Q: What does DFT-PBEsol give for CaSnPbCl6 in P312 (+2.4% biaxial strain in the (0001) plane)?
A: The mean electron effective mass is 0.69 m_e.

Q: What does r²SCAN+rVV10 give for ScHO2 in Cmc21, #36 (at 4 GPa) (remark: doubtful)?
A: The mean electron effective mass is 1.63 m_e.

Task: estimate the DFT (LDA) result for In3V3N8 in Pm, #6 (+3.6% biaxial strain in the (001) plane, other dimensions held).
Answer: mean electron effective mass 1.62 m_e

Task: estimate the RPBE+U result for delafossite CuTaN2 (+1.6% biaxial strain in the (10-10) plane) (remark: doubtful).
Answer: mean electron effective mass 0.42 m_e

Task: estimate the GLLB-SC result for ordered Ge0.3125Si0.6875 in Pm, #6 (-1% biaxial strain in the (001) plane).
Answer: mean electron effective mass 0.27 m_e

Task: estimate the DFT-PBEsol result for ordered Hf0.75Ti0.25O2 in C222, #21.
Answer: mean electron effective mass 0.90 m_e

Task: estimate the DFT-PBEsol result for ordered Ge0.75Si0.25O2 in C2/m, #12 (+0.75% shear strain between [100] and [010]).
Answer: mean electron effective mass 0.29 m_e

Task: estimate the DFT (LDA) result for BeZnS2 in P-6m2, #187.
Answer: mean electron effective mass 0.27 m_e

Task: estimate the DFT-PBE result for diaspore (HAlO2) in Pnma, #62.
Answer: mean electron effective mass 0.40 m_e

Task: estimate the DFT-PBEsol result for CaSrHf2O6 in P4/mmm.
Answer: mean electron effective mass 0.48 m_e

Task: estimate the GFN1-xTB (tight binding) result for AlB3N4 in Imm2, #44 (at 2 GPa).
Answer: mean electron effective mass 0.84 m_e

Task: estimate the DFT-r2SCAN result for YGaAl2N4 in P3m1, #156.
Answer: mean electron effective mass 0.25 m_e